First-principles data

crystal; system; functional; remark; result
low quartz SiO2(0001) with 9.7 F per square nanometre; etch step (*O)2SiF2 + F(g) → (*O)SiF3 + *O• (F• breaking the Si-O back bond, from the Si side), in-plane supercell area: 1.44 nm2; HSE06-D3(BJ)//r2SCAN+rVV10 with a CCSD(T) cluster correction; not checked against measurements; "E_ads before reaction (negative = bound) -0.04 eV; reaction energy from the separated reactants to the product -0.37 eV"
clean Ge(001)-2×1; "reaction SiH2I2(g) → SiH2I* + I* (dissociative adsorption; the two halves go to facing atoms of two dimer rows) at whichever two nearby dimer atoms give the lowest path (bare Ge and bare Ge), 2.56 nm² cell"; rev-vdW-DF2//r2SCAN+rVV10; not checked against measurements; "E_ads before reaction (negative = bound) -0.67 eV; reaction energy relative to the separated reactants -1.74 eV; product energy referenced to the separated reactants, at the energetically preferred site found -2.00 eV"
Si(100)-(2×1), with one Cl on each dimer atom; "etch step Cl2(g) → Cl (held as an anion, near the surface but with no covalent bond to it) + Cl (on the site's own Si and its neighbour Si), with the surface's Si-Si parted (the first reaction of Cl2 near the Si-Ge back bond of (*Ge)(*Si)(*SiCl)SiCl; Ge in place of one of the site's Si neighbours), 1.18 nm² cell"; rev-vdW-DF2//r2SCAN+rVV10; not checked against measurements; "adsorption energy E_ads before reaction (negative = exothermic) -0.18 eV; reaction energy from separated reactants to product -0.22 eV"
F/NH-terminated β-Si3N4(0001) (6.0 F/nm², 6.0 NH/nm²); "etch step (*N)SiF3 + H(g) → *N• + SiHF3(g) (H• breaking the last Si-N back bond, from the Si side; once the site has reacted with 2 HF), lateral cell size: 1.50 nm²"; HSE06-D3(BJ)//r2SCAN+rVV10 with a CCSD(T) cluster correction; not checked against measurements; "adsorption energy E_ads before reaction (negative = exothermic) -0.02 eV; energy of reaction for infinitely separated reactants and products 0.96 eV; ΔE_rxn from isolated reactants to adsorbed products (before desorption) 0.57 eV; desorption energy E_des of the volatile product 0.38 eV"